Computed values

DFT-r2SCAN run on cubic AlW₃ (space group Pm3̄n) finished: volume = 15 Å³/atom